Relaxed structures from a DFT study of interstitial H at the perfect screw dislocation in GaAs (F-43m)

They can include metastable forms and reference structures, such as a clean host or a free molecule. Learned potentials proposed many of the starting structures, and made any amorphous part.

The defect in the dipole's cell (As288Ga288H, charge -3), relaxed in r2SCAN:
577
Lattice="21.2493 -19.6576 2.0034 20.655 19.6576 -2.0062 0 0 16.0337" pbc="T T T"
Ga 30.113 10.241 -0.954
As 13.844 9.335 -0.759
Ga 13.837 6.88 -0.694
As 27.78 9.467 -0.746
As 25.472 6.178 -0.564
Ga 16.155 10.171 -0.602
Ga 23.126 10.261 -0.562
As 16.156 12.627 -0.561
Ga 25.432 13.566 -0.578
As 18.51 6.116 -0.516
Ga 20.819 6.959 -0.492
As 20.812 9.416 -0.529
As 23.117 12.717 -0.496
Ga 18.462 13.471 -0.466
As 18.44 15.925 -0.315
Ga 20.737 16.781 -0.279
Ga 33.942 0.365 0
Ga 40.718 0.396 0.028
As 20.643 19.231 -0.017
Ga 5.722 0.476 0.106
Ga 14.126 -2.96 0.379
Ga 28.027 -2.808 0.443
As 5.68 2.927 0.385
Ga 29.89 0.657 0.48
Ga 35.996 3.621 0.458
As 33.691 2.77 0.641
Ga 7.986 3.759 0.626
As 11.856 -3.868 0.745
As 7.99 6.21 0.725
As 30.418 -6.947 0.823
Ga 11.819 -6.284 0.796
Ga 31.291 6.963 0.917
Ga 10.328 6.944 1.043
As 10.339 9.403 0.967
As 31.296 9.421 1.001
As 9.465 -6.963 1.145
Ga 32.753 -6.226 1.215
As 28.941 6.269 1.226
Ga 12.679 10.143 1.215
As 32.738 -3.788 1.292
H 31.889 -1.15 1.333
As 12.728 2.783 1.301
Ga 28.967 3.847 1.311
Ga 26.62 10.295 1.299
As 15.019 6.083 1.357
Ga 24.307 7.001 1.447
As 17.328 9.372 1.42
As 24.302 9.458 1.426
As 26.622 12.755 1.378
Ga 14.994 13.434 1.439
Ga 7.051 -2.763 1.541
Ga 15.033 3.622 1.496
As 21.995 6.156 1.518
Ga 17.332 6.915 1.465
Ga 19.64 10.214 1.477
As 19.631 12.669 1.532
Ga 21.94 13.515 1.534
As 4.743 -3.634 1.601
Ga 35.037 -2.953 1.602
As 26.675 2.903 1.578
As 10.697 -0.56 1.656
As 19.716 2.849 1.661
Ga 22.015 3.699 1.652
As 21.907 15.967 1.694
Ga 12.946 0.358 1.865
Ga 19.81 0.398 1.933
Ga 26.599 0.426 1.88
As 17.534 -0.461 1.976
As 35.01 -0.499 1.998
As 24.328 -0.395 1.972
Ga 2.261 0.437 2.019
As 6.907 -0.326 2.055
Ga 37.293 0.362 2.063
As 20.005 -16.81 2.3
Ga 22.309 -15.957 2.31
As 22.204 -3.692 2.278
Ga 17.578 -2.911 2.261
Ga 24.504 -2.835 2.309
As 22.287 -13.5 2.446
As 19.932 -6.991 2.441
Ga 22.239 -6.145 2.439
As 15.285 -3.765 2.393
As 37.186 2.808 2.408
Ga 4.534 3.727 2.407
Ga 17.635 -12.742 2.502
Ga 24.6 -12.66 2.516
As 24.598 -10.2 2.542
Ga 19.942 -9.446 2.493
Ga 15.291 -6.213 2.535
As 15.322 -13.577 2.613
As 17.629 -10.286 2.551
As 26.918 -6.893 2.593
As 29.273 -3.611 2.588
Ga 26.911 -9.348 2.669
Ga 10.632 -2.885 2.675
As 9.172 3.063 2.682
Ga 12.973 -9.471 2.772
As 12.98 -7.027 2.789
Ga 29.254 -6.084 2.763
Ga 32.483 3.667 2.783
Ga 9.011 0.653 2.943
As 32.481 6.128 2.857
Ga 29.932 0.707 2.998
As 11.523 6.116 3.11
Ga 30.117 10.28 3.057
As 33.943 -7.076 3.22
Ga 8.298 -6.073 3.213
Ga 11.534 3.65 3.204
Ga 31.589 -2.925 3.315
As 30.126 3.098 3.316
Ga 13.847 6.902 3.325
Ga 27.776 7.04 3.28
As 13.845 9.358 3.266
As 27.785 9.492 3.281
As 8.318 -3.606 3.392
As 25.468 6.193 3.447
Ga 16.16 10.18 3.411
Ga 23.127 10.258 3.448
Ga 25.434 13.561 3.427
As 18.51 6.113 3.493
Ga 20.819 6.957 3.514
As 20.814 9.413 3.48
As 16.158 12.634 3.456
As 23.12 12.712 3.512
Ga 18.467 13.476 3.548
As 36.236 -3.771 3.585
As 16.23 2.812 3.56
Ga 18.532 3.655 3.631
Ga 25.489 3.734 3.561
Ga 38.533 -2.917 3.716
Ga 3.554 -2.831 3.668
As 23.181 2.892 3.678
As 18.443 15.93 3.703
Ga 20.743 16.786 3.737
As 14.034 -0.493 3.942
As 27.859 -0.321 3.904
Ga 16.316 0.369 3.913
As 38.497 -0.467 4.001
As 3.383 -0.392 3.996
As 20.94 -0.424 3.982
Ga 23.213 0.441 3.952
Ga 40.773 0.397 4.037
As 20.663 19.235 4.023
Ga 5.658 0.432 4.08
Ga 33.897 0.365 4.073
Ga 21.034 -2.873 4.25
As 23.475 -16.77 4.294
Ga 18.836 -16 4.344
As 18.738 -3.728 4.287
As 31.642 -0.552 4.277
Ga 18.764 -6.18 4.437
As 25.698 -3.631 4.378
Ga 14.086 -2.929 4.371
Ga 28.004 -2.759 4.436
As 5.717 2.906 4.387
As 18.81 -13.544 4.485
As 25.762 -13.472 4.527
Ga 21.122 -12.7 4.463
As 21.113 -10.242 4.5
Ga 23.427 -9.398 4.533
As 16.458 -7.021 4.533
As 23.418 -6.94 4.469
Ga 35.993 3.63 4.472
Ga 16.463 -9.471 4.571
Ga 25.732 -6.091 4.554
Ga 14.151 -12.746 4.66
Ga 28.072 -12.633 4.701
As 14.149 -10.295 4.733
As 28.075 -10.184 4.7
As 11.761 -3.644 4.731
As 33.689 2.784 4.665
Ga 8.013 3.829 4.678
As 7.988 6.256 4.745
As 30.416 -6.964 4.835
Ga 11.777 -6.114 4.788
Ga 30.409 -9.42 4.922
Ga 31.279 6.967 4.927
As 10.342 9.407 4.979
As 31.289 9.427 5.005
Ga 10.339 6.945 5.057
As 9.464 -6.916 5.161
Ga 32.768 -6.296 5.191
Ga 12.669 10.173 5.241
As 32.809 -3.877 5.257
As 12.731 2.745 5.299
As 28.944 6.225 5.257
Ga 26.611 10.32 5.314
Ga 9.097 0.474 5.435
Ga 28.932 3.775 5.375
As 15.022 6.073 5.366
As 17.331 9.373 5.43
As 24.3 9.459 5.437
As 26.618 12.771 5.395
Ga 7.072 -2.793 5.54
Ga 15.02 3.608 5.506
As 21.986 6.158 5.53
Ga 17.33 6.914 5.475
Ga 24.298 7.001 5.46
Ga 19.643 10.215 5.486
As 19.639 12.671 5.541
Ga 14.986 13.44 5.453
Ga 21.951 13.521 5.543
As 4.755 -3.649 5.606
Ga 35.08 -2.961 5.597
As 26.631 2.935 5.588
As 19.703 2.848 5.673
Ga 22.005 3.702 5.662
As 21.928 15.976 5.702
Ga 12.802 0.281 5.885
Ga 19.754 0.395 5.936
Ga 26.682 0.486 5.862
As 17.476 -0.46 5.964
As 35.128 -0.512 5.956
As 6.873 -0.374 6.006
As 24.392 -0.376 5.975
Ga 37.372 0.368 6.042
Ga 2.304 0.431 6.072
As 20.015 -16.811 6.313
Ga 22.317 -15.963 6.323
As 22.204 -3.683 6.291
Ga 17.55 -2.908 6.26
Ga 24.504 -2.82 6.324
Ga 22.24 -6.138 6.45
As 15.255 -3.752 6.388
As 37.196 2.806 6.408
Ga 4.551 3.716 6.392
As 22.293 -13.507 6.458
Ga 17.634 -12.735 6.513
Ga 24.607 -12.667 6.53
Ga 19.941 -9.439 6.505
As 19.93 -6.984 6.453
Ga 15.276 -6.199 6.535
As 15.32 -13.568 6.625
As 17.628 -10.279 6.563
As 24.595 -10.21 6.553
As 26.902 -6.923 6.6
As 29.223 -3.65 6.568
As 9.164 2.803 6.608
Ga 26.912 -9.38 6.68
As 12.957 -6.998 6.747
Ga 12.961 -9.449 6.754
Ga 29.225 -6.107 6.765
Ga 32.427 3.646 6.796
Ga 10.652 -2.813 6.863
As 31.626 -0.576 6.869
As 10.748 -0.4 6.883
As 32.457 6.113 6.863
Ga 31.564 -3.006 7.133
As 11.508 6.065 7.114
Ga 30.109 10.273 7.066
Ga 8.29 -6.042 7.239
Ga 11.466 3.579 7.163
As 33.92 -7.034 7.257
As 30.106 2.902 7.311
Ga 13.829 6.874 7.325
Ga 27.762 7.058 7.271
As 13.841 9.335 7.264
As 27.775 9.499 7.283
As 8.317 -3.587 7.437
Ga 16.153 10.173 7.419
Ga 25.441 13.577 7.445
As 18.506 6.111 7.504
As 25.461 6.193 7.459
Ga 20.815 6.957 7.528
As 20.814 9.415 7.491
Ga 23.127 10.264 7.458
As 16.153 12.631 7.463
As 23.124 12.72 7.524
As 36.224 -3.767 7.61
As 16.218 2.795 7.575
Ga 18.514 3.653 7.643
Ga 25.474 3.735 7.599
Ga 18.462 13.473 7.552
Ga 38.519 -2.913 7.729
Ga 3.584 -2.825 7.68
As 23.167 2.891 7.688
As 18.44 15.927 7.705
Ga 20.741 16.781 7.736
As 27.749 -0.391 7.924
Ga 33.781 0.312 7.877
Ga 23.2 0.437 7.935
As 14.077 -0.499 7.972
As 38.45 -0.467 8.039
As 3.526 -0.38 8.019
As 20.912 -0.422 7.979
Ga 16.332 0.345 7.955
As 20.662 19.231 8.002
Ga 40.732 0.394 8.056
Ga 5.856 0.465 8.153
Ga 29.95 0.582 8.24
As 23.486 -16.773 8.309
As 18.717 -3.723 8.292
Ga 21.015 -2.871 8.256
Ga 18.84 -15.996 8.352
Ga 18.749 -6.176 8.445
As 25.688 -3.655 8.382
Ga 14.082 -2.929 8.397
As 5.709 2.911 8.404
As 18.811 -13.542 8.49
As 25.774 -13.481 8.54
Ga 21.122 -12.701 8.469
As 21.111 -10.246 8.507
Ga 23.424 -9.405 8.541
As 16.439 -7.014 8.539
As 23.411 -6.951 8.477
Ga 28 -2.811 8.465
Ga 35.965 3.6 8.463
Ga 16.447 -9.468 8.579
Ga 25.723 -6.106 8.562
As 33.657 2.728 8.636
Ga 8.046 3.644 8.619
Ga 14.129 -12.742 8.666
Ga 28.087 -12.646 8.744
As 14.126 -10.28 8.732
As 28.081 -10.191 8.725
As 8.021 6.13 8.746
As 30.405 -6.952 8.838
Ga 11.808 -6.196 8.806
As 11.806 -3.783 8.793
Ga 30.414 -9.414 8.933
Ga 31.284 6.965 8.935
As 10.339 9.393 8.983
As 31.291 9.422 9.013
Ga 10.338 6.924 9.054
As 9.466 -6.934 9.165
Ga 32.715 -6.155 9.196
As 28.937 6.261 9.238
Ga 12.664 10.18 9.217
As 32.704 -3.686 9.255
As 12.685 2.72 9.312
Ga 28.953 3.837 9.311
Ga 26.609 10.289 9.332
As 15.005 6.059 9.372
As 17.321 9.364 9.438
As 24.292 9.451 9.448
As 26.609 12.741 9.407
Ga 14.974 13.46 9.448
Ga 14.982 3.587 9.508
As 21.985 6.149 9.541
Ga 17.316 6.903 9.482
Ga 24.295 6.997 9.471
Ga 19.633 10.209 9.494
As 19.626 12.665 9.55
Ga 21.936 13.513 9.55
As 4.777 -3.625 9.63
Ga 35.025 -2.922 9.593
Ga 7.096 -2.731 9.588
As 26.66 2.907 9.583
As 19.696 2.841 9.684
Ga 21.998 3.692 9.677
As 21.904 15.965 9.711
As 10.55 -0.685 9.882
As 34.869 -0.489 9.942
Ga 12.77 0.256 9.894
Ga 26.604 0.433 9.897
As 17.472 -0.464 10.014
As 24.33 -0.394 9.979
Ga 2.295 0.429 10.027
Ga 19.762 0.391 9.969
Ga 37.189 0.36 10.034
As 7.019 -0.302 10.162
As 20.011 -16.812 10.322
Ga 22.318 -15.962 10.332
As 22.195 -3.694 10.292
Ga 17.554 -2.911 10.286
Ga 24.494 -2.833 10.326
As 15.258 -3.753 10.412
As 37.155 2.803 10.417
Ga 4.554 3.719 10.425
As 22.289 -13.505 10.464
Ga 17.621 -12.749 10.515
Ga 24.604 -12.67 10.533
Ga 19.933 -9.448 10.509
As 19.923 -6.992 10.455
Ga 22.232 -6.146 10.455
As 15.305 -13.589 10.618
As 17.619 -10.29 10.563
As 24.597 -10.21 10.559
As 26.912 -6.908 10.607
Ga 15.274 -6.199 10.559
As 29.264 -3.627 10.573
Ga 26.911 -9.362 10.686
Ga 12.965 -9.46 10.784
As 12.962 -7.014 10.794
Ga 29.239 -6.085 10.776
Ga 30.132 0.563 10.763
As 9.179 2.969 10.76
Ga 32.459 3.64 10.78
Ga 10.643 -2.851 10.877
As 32.474 6.106 10.864
As 11.523 6.098 11.132
Ga 30.112 10.245 11.078
As 33.913 -7.023 11.214
Ga 8.28 -6.089 11.241
Ga 31.563 -2.793 11.239
As 30.126 2.971 11.242
Ga 11.515 3.624 11.208
Ga 9.172 0.582 11.325
Ga 13.838 6.903 11.33
Ga 27.782 7.006 11.303
As 13.835 9.365 11.266
As 27.781 9.461 11.302
Ga 16.15 10.185 11.422
Ga 25.421 13.552 11.445
As 8.31 -3.642 11.45
As 18.495 6.099 11.51
As 25.466 6.183 11.465
Ga 20.806 6.948 11.533
As 20.804 9.405 11.498
Ga 23.117 10.249 11.467
As 16.144 12.643 11.462
As 23.108 12.704 11.53
As 36.206 -3.742 11.597
As 16.198 2.785 11.577
Ga 25.489 3.726 11.573
Ga 18.453 13.481 11.558
Ga 38.508 -2.907 11.722
Ga 3.553 -2.834 11.678
As 23.182 2.884 11.695
Ga 18.505 3.639 11.651
As 18.423 15.936 11.71
Ga 20.725 16.786 11.744
As 27.947 -0.307 11.84
As 13.924 -0.508 12.032
As 38.423 -0.457 11.986
As 3.384 -0.395 12.022
As 20.95 -0.428 11.994
Ga 16.237 0.341 11.968
Ga 23.229 0.432 11.968
Ga 40.722 0.395 12.029
As 20.618 19.235 12.015
Ga 33.703 0.284 12.066
Ga 5.662 0.428 12.096
As 23.491 -16.776 12.31
As 18.738 -3.733 12.301
Ga 21.034 -2.877 12.267
As 31.495 -0.629 12.319
Ga 18.814 -16.009 12.354
As 25.705 -3.632 12.384
Ga 14.082 -2.936 12.419
Ga 28.006 -2.736 12.406
As 5.714 2.902 12.422
As 18.798 -13.551 12.496
As 25.771 -13.48 12.543
Ga 21.113 -12.704 12.475
As 21.108 -10.246 12.512
Ga 23.423 -9.401 12.544
As 16.454 -7.028 12.545
As 23.418 -6.942 12.481
Ga 18.761 -6.184 12.454
Ga 35.95 3.606 12.487
Ga 16.456 -9.479 12.586
Ga 25.733 -6.089 12.565
Ga 14.142 -12.761 12.67
Ga 28.089 -12.661 12.703
As 14.144 -10.309 12.738
As 28.084 -10.202 12.71
As 33.649 2.74 12.666
Ga 8.007 3.832 12.692
As 30.42 -6.955 12.846
Ga 11.779 -6.199 12.841
As 11.788 -3.754 12.82
As 7.987 6.258 12.769
Ga 30.411 -9.413 12.934
Ga 31.286 6.931 12.942
As 10.341 9.411 12.993
As 31.291 9.391 13.022
Ga 10.337 6.95 13.065
As 9.452 -6.959 13.178
Ga 32.765 -6.24 13.209
As 32.788 -3.816 13.222
Ga 12.671 10.175 13.246
As 28.967 6.143 13.257
Ga 26.605 10.292 13.328
As 12.7 2.721 13.354
Ga 28.969 3.667 13.354
As 15.007 6.059 13.378
As 17.321 9.366 13.44
As 26.601 12.742 13.409
Ga 7.051 -2.823 13.544
Ga 15.008 3.588 13.527
As 21.985 6.151 13.545
Ga 17.319 6.904 13.489
Ga 24.297 6.988 13.477
As 24.293 9.446 13.454
Ga 19.633 10.21 13.5
Ga 14.981 13.446 13.467
As 4.732 -3.656 13.63
Ga 35.051 -2.933 13.628
As 26.646 2.916 13.594
As 19.627 12.668 13.552
Ga 21.937 13.516 13.556
As 19.707 2.842 13.685
Ga 22.011 3.696 13.676
As 21.903 15.971 13.713
Ga 26.763 0.47 13.827
Ga 8.973 0.599 13.816
Ga 19.774 0.391 13.947
As 17.499 -0.474 13.969
As 35.043 -0.477 13.964
As 24.451 -0.38 13.979
As 6.782 -0.405 14.083
Ga 12.828 0.296 14.083
Ga 2.254 0.436 14.064
Ga 37.309 0.365 14.052
As 20.002 -16.813 14.32
Ga 22.31 -15.966 14.327
As 22.218 -3.686 14.304
Ga 17.57 -2.919 14.285
Ga 24.521 -2.823 14.334
As 15.278 -3.775 14.407
As 37.182 2.809 14.421
Ga 4.532 3.73 14.406
As 22.289 -13.508 14.467
Ga 17.622 -12.749 14.526
Ga 24.602 -12.664 14.536
Ga 19.938 -9.446 14.519
As 19.934 -6.99 14.466
Ga 22.245 -6.141 14.463
As 15.307 -13.587 14.638
As 17.625 -10.29 14.575
As 24.595 -10.207 14.563
As 26.91 -6.916 14.609
Ga 15.285 -6.224 14.558
As 29.235 -3.632 14.57
Ga 26.913 -9.374 14.68
As 9.146 2.914 14.711
Ga 12.971 -9.503 14.779
As 12.978 -7.061 14.78
Ga 29.235 -6.091 14.776
Ga 32.444 3.612 14.801
Ga 10.618 -3.016 14.892
As 32.461 6.087 14.886
As 10.681 -0.582 15.101
As 11.506 6.096 15.137
Ga 8.274 -6.106 15.249
Ga 31.585 -3.052 15.167
Ga 11.479 3.627 15.206
As 33.921 -7.035 15.262
Ga 27.78 7.018 15.266
As 8.271 -3.652 15.447
As 30.127 2.865 15.358
As 36.217 -3.758 15.625
As 16.238 2.805 15.59
Ga 25.496 3.72 15.613
Ga 38.513 -2.91 15.746
Ga 3.551 -2.825 15.687
As 23.185 2.887 15.7
Ga 18.535 3.66 15.655
As 31.766 -0.735 15.907
Ga 23.242 0.434 15.934
As 14.17 -0.516 16.017
As 38.437 -0.462 16.039
As 3.43 -0.381 16.029
As 20.952 -0.424 15.98
As 27.781 -0.394 15.957
Ga 16.413 0.364 15.959
As 23.471 -16.769 16.319
As 18.74 -3.731 16.309
Ga 21.036 -2.873 16.27
Ga 18.829 -15.998 16.362
As 25.707 -3.651 16.402
As 18.809 -13.544 16.504
Ga 21.12 -12.702 16.481
As 21.113 -10.246 16.521
As 23.418 -6.947 16.492
Ga 18.763 -6.185 16.461
As 25.761 -13.468 16.552
Ga 16.454 -9.484 16.596
Ga 23.426 -9.402 16.554
As 16.455 -7.03 16.556
Ga 25.732 -6.103 16.574
Ga 14.133 -12.765 16.688
Ga 28.065 -12.612 16.744
As 28.073 -10.167 16.733
As 14.136 -10.306 16.76
Ga 30.41 -9.407 16.947
